formula, symmetry, functional, magnetic moment [μB/atom]
YNiHfN3, Cmcm, r2SCAN, 0.00